Calculated properties

| crystal | space group | functional | result |
|---|---|---|---|
| NaAuSrSe₂ | P2/c | AM05 | hole effective mass mh* harmonically averaged over directions 0.639 m_e |
| ScGa5N6 | P3m1 | PBEsol | minimum optical phonon frequency ω_min at the Γ point (imaginary modes negative) 58.80 cm-1; direction-averaged optical dielectric constant 6.172; mean κ_lat (T = 300 K) 87.93 W m-1 K-1; lattice thermal conductivity perpendicular to the c axis at 300 K 106.8 W m-1 K-1; average lattice thermal conductivity of the isotopically pure crystal at 300 K 99.62 W m-1 K-1; polarization-averaged long-wavelength refractive index 2.484 |